{"compound": "Au6InSr2", "space_group": "Fm-3m", "system": "at 2 gigapascals", "method": "r2SCAN-L", "electronic DOS in a window of about ±0.2 eV centered on the Fermi energy [states/eV per atom]": 0.238}
{"compound": "HfInSc", "space_group": "P4/nmm", "method": "r2SCAN", "enthalpy of formation [eV/atom]": -0.28}
{"compound": "Hg2MgTe5Zn2", "space_group": "Cm", "method": "PET-OMat-S (machine-learned potential)", "remark": "without LO-TO splitting", "highest phonon wavenumber at q = 0 (without LO–TO splitting) [cm^-1]": 251}
{"compound": "pyrochlore La2O7Sn2", "system": "strained +2.25% in shear between [001] and [110]", "method": "WC", "calculated energy gap [eV]": 2.82, "expt.": "unstrained La2O7Sn2 (pyrochlore, Fd-3m): band gap = 4.3 eV"}
{"compound": "Ag4Co2NbTa", "space_group": "P-4m2", "method": "PET-OMat-S (machine-learned potential)", "volume [Å^3/atom]": 15.7}
{"compound": "C2N3Si2V3", "space_group": "R3m", "method": "SevenNet-l3i5 (machine-learned potential)", "volume [Å^3/atom]": 8.5}
{"compound": "Co2NiSi5Ti", "space_group": "P3m1", "system": "-0.8% axial strain in the [11-20] direction", "method": "r2SCAN", "volume [Å^3/atom]": 13.1}
{"compound": "InBi", "space_group": "P4/nmm", "system": "+1.6% biaxial strain in the (110) plane", "method": "PBEsol", "remark": "doubtful: it relaxed to a cell whose proportions differ from the given one's by over 8%", "electronic DOS in a window of about ±0.2 eV centered on the Fermi energy [states/eV per atom]": 0.266, "mean Fermi speed [10⁵ m/s]": 6.438, "strain energy per atom [meV per atom]": 3.130, "half-trace of the in-plane stress tensor (compression negative) [GPa]": 0.997}
{"compound": "Y3ScPt4Ag4", "space_group": "Cm", "system": "+3.6% uniaxial strain along [100]", "method": "PET-MAD-S 1.6 (machine-learned potential)", "strain energy per atom [meV per atom]": 6.247, "uniaxial stress (+ tensile, − compressive) [GPa]": 2.807}
{"compound": "rocksalt AsIn", "system": "lattice fixed to that of InP", "method": "HSE06", "electronic DOS in a window of about ±0.2 eV centered on the Fermi energy [states/eV per atom]": 0.423, "mean Fermi speed [10⁵ m/s]": 9.452, "Voigt–Reuss–Hill shear modulus [GPa]": 41.50, "E_Hill [GPa]": 111.4, "elastic stiffness constant C11 [GPa]": 235.8, "elastic stiffness constant C12 [GPa]": 57.80, "expt.": "unstrained AsIn (F-43m): Young's modulus = 74 GPa; unstrained AsIn (zincblende, F-43m): shear modulus = 31.4 GPa (isotropic polycrystal average)"}
{"compound": "In5AlP5Sb", "space_group": "P3m1", "method": "r2SCAN", "unit-cell parameter a [Å]": 4.193, "lattice parameter c [Å]": 20.69, "theoretical density [g cm⁻³]": 4.628, "mean distance to the closest neighbouring atom [Å]": 2.531, "smallest first-neighbour distance of phosphorus [Å]": 2.357, "largest P–ligand distance in the first coordination shell [Å]": 2.574}
{"compound": "C9H5N", "space_group": "P-1", "method": "r2SCANh", "calculated energy gap [eV]": 3.66}